Computed values

With r²SCAN, we obtain for WNi12Ge3 (space group P4/mmm) a Drude plasma frequency of 2.42 eV, a square root of the mean-square Fermi velocity of 2.02 ×10⁵ m/s, an interconnect figure of merit ρλ of 18.8 ×10⁻¹⁶ Ω m², a plasma frequency along the direction where it is lowest of 1.35 eV, a maximum plasma frequency of 2.80 eV and a product of resistivity and electron mean free path along the most favourable axis of 14.0 ×10⁻¹⁶ Ω m². Calculations on Ag₄MgO₆ (space group R3̄m, #166) with r²SCAN yield an EFG tensor eigenvalue Vzz for Mg of -0.80 ×10²¹ V/m², an EFG asymmetry parameter η at the Mg site of 0.00, a Mg NQCC (absolute value) of 3.83 MHz, a highest Mg NQR frequency of 1.15 MHz, an EFG tensor eigenvalue Vzz for O of -12.1 ×10²¹ V/m² and an EFG asymmetry parameter η at the O site of 0.58. With r2SCAN+rVV10, we obtain for La₈PS₃Te₄ (space group R3̄m, #166) an ε1 at 633 nm of 0.43 and an imaginary part of the dielectric function at 633 nm of 2.6. Calculations on AgCu₃ (space group Pmmm, #47) with r²SCAN yield a mean interband ε″ (800–2500 nm) of 6.3.